## SrCd₄O₅ (strontium cadmium oxide) (I4/m)
DFT (r2SCAN) results
shear modulus: 55 GPa
Young's modulus: 145 GPa

## L21 CeCu₂In
DFT (r2SCAN) results
shear modulus: 38 GPa
Young's modulus: 98 GPa

## ilmenite-type ZnTiO3 (R-3)
r2SCAN+U+rVV10 results
shear modulus: 65 GPa
Young's modulus: 177 GPa

## TiCoNi2 (Amm2)
DFT (r2SCAN) results
shear modulus: 99 GPa
Young's modulus: 254 GPa

## Sc₆SiS₅ (C2/m)
DFT (r2SCAN) results
shear modulus: 62 GPa
Young's modulus: 154 GPa

## CsLiCrO4 (P21/c)
DFT (r2SCAN) results
shear modulus: 11 GPa
Young's modulus: 29 GPa

## CsCu2TaSe4 (Ama2)
DFT (r2SCAN) results
shear modulus: 10 GPa
Young's modulus: 26 GPa

## LaZn₃As₃ (lanthanum zinc arsenide) (Pnma)
r2SCAN+rVV10 results
shear modulus: 41 GPa
Young's modulus: 104 GPa

## Fe3Pt (Fm-3m)
DFT (r2SCAN) results
shear modulus: 78 GPa
Young's modulus: 207 GPa

## Zr₅Se₈ (zirconium selenide) (Cm)
r2SCAN+rVV10 results
shear modulus: 27 GPa
Young's modulus: 68 GPa

## TiV2C (P4/nmm)
DFT (PBEsol) results
shear modulus: 70 GPa
Young's modulus: 190 GPa

## ZnGaSnSb3 (C2221)
r2SCAN+rVV10 results
shear modulus: 29 GPa
Young's modulus: 74 GPa

## Sr2CrNbO6 (P63/mmc)
r2SCAN+U results
shear modulus: 84 GPa
Young's modulus: 213 GPa

## GaNb3N4 (Pm-3m)
DFT (r2SCAN) results
shear modulus: 72 GPa
Young's modulus: 200 GPa

## Ti₂PdC (titanium palladium carbide) (P6₃/mmc)
DFT (r2SCAN) results
shear modulus: 62 GPa
Young's modulus: 167 GPa

## GaGe₂Sb (I-42d)
r2SCAN+rVV10 results
shear modulus: 40 GPa
Young's modulus: 98 GPa

## ordered Hg₀.₇₅Cd₀.₂₅Te (P-43m)
DFT (r2SCAN) results
shear modulus: 14 GPa
Young's modulus: 37 GPa

## ordered Ga₀.₁₂₅Al₀.₈₇₅N (Cm)
DFT (r2SCAN) results
shear modulus: 130 GPa
Young's modulus: 323 GPa

## Rb₅CuO₂S (P4/mmm)
r2SCAN+rVV10 results
shear modulus: 11 GPa
Young's modulus: 28 GPa

## Zr₂SiN (P6₃/mmc)
DFT (r2SCAN) results
shear modulus: 88 GPa
Young's modulus: 225 GPa

## half-Heusler ScNiSb
r2SCAN+rVV10 results
shear modulus: 76 GPa
Young's modulus: 188 GPa

## Na₃BiMg₂O₆ (sodium bismuth magnesium oxide) (C2/m)
r2SCAN+rVV10 results
shear modulus: 72 GPa
Young's modulus: 175 GPa

## Nd₂CoC (neodymium cobalt carbide) (Immm)
DFT (r2SCAN) results
shear modulus: 28 GPa
Young's modulus: 72 GPa

## intermetallic Pd₄In₃ (R-3)
DFT (r2SCAN) results
shear modulus: 20 GPa
Young's modulus: 58 GPa

## intermetallic La₃Sn (Pm-3m)
r2SCAN+rVV10 results
shear modulus: 26 GPa
Young's modulus: 65 GPa

## HfReSi (hafnium rhenium silicide) (P-62m)
DFT (r2SCAN) results
shear modulus: 148 GPa
Young's modulus: 366 GPa

## Zr2Nb2C3 (C2/m)
r2SCAN+rVV10 results
shear modulus: 143 GPa
Young's modulus: 350 GPa

## LiBa2Pd (R3m)
r2SCAN+rVV10 results
shear modulus: 7 GPa
Young's modulus: 17 GPa

## CaV₄Se₈ (calcium vanadium selenide) (F-43m)
DFT (r2SCAN) results
shear modulus: 14 GPa
Young's modulus: 39 GPa

## Y₄Ni₃Ge (yttrium nickel germanide) (Pmm2)
DFT (r2SCAN) results
shear modulus: 25 GPa
Young's modulus: 67 GPa

## monoclinic FeAsO4 (P21/c)
DFT (r2SCAN) results
shear modulus: 40 GPa
Young's modulus: 104 GPa

## FeRhS₄ (iron rhodium sulfide) (P2₁/c)
DFT (r2SCAN) results
shear modulus: 90 GPa
Young's modulus: 222 GPa